DFT results

formula, functional, remark, total dielectric constant (electronic + ionic)
amorphous hafnium lutetium oxynitride (Hf₀.₆₁Lu₀.₃₉O₀.₇₂₂N₀.₇₂₂), r2SCAN, a learned potential made the glass, 23.3
"a-Ga–Ge–Te–Se (15 at.% Ga, 25 at.% Ge, 33 at.% Te and 27 at.% Se)", r2SCAN, a learned potential made the glass, 18.7